* bare rutile SnO2(110), ordered monolayer of the carboxylic acid C13H23F3O2 (R-COOH → RCOO* + H*, R = 12,12,12-trifluorododecyl, H* on a surface anion), 4.66 molecules per nm², 2 per cell: rev-vdW-DF2 (remark: not checked against measurements; sensitive to the slab's thickness; not every molecule is bonded to the surface; protons moved, so the layer isn't quite the equation's product) ΔE_rxn per molecule (vs uncoated surface + gas, negative if favourable) -2.74 eV, reaction energy per unit area relative to the uncoated surface and gas-phase molecules (negative = favorable) -12.8 eV/nm²
* clean Ag(100) surface, recoil ejection of Ag from the surface, 3.781 eV of kinetic energy imparted along the outward normal to the outermost Ag, bound to the surface by 8 Ag–Ag bonds, 1.33 nm² supercell at 0 K, one MD run: r2SCAN molecular dynamics sphere-integrated magnetic moment on the Ag after 22.18 fs 0.00 Bohr magnetons, sphere-integrated magnetic moment on the Ag after 40.82 fs 0.00 Bohr magnetons, sphere-integrated magnetic moment on the Ag after 65.33 fs 0.00 Bohr magnetons, sphere-integrated magnetic moment on the Ag after 93.27 fs 0.00 Bohr magnetons, sphere-integrated magnetic moment on the Ag after 120.41 fs 0.00 Bohr magnetons, sphere-integrated magnetic moment on the Ag after 156.38 fs 0.00 Bohr magnetons